Simulation summary

## Ca2Al3Si4 (space group P21), La substituting for Ca (site 1 of 2), 1 in 8
GGA-PBEsol results
substitution energy: -0.63 eV

## Lu₂Ir₂O₇ (space group Fd3̄m), S replacing O (next to 4 Lu), 1 in 28
r²SCAN results
substitution energy: 5.52 eV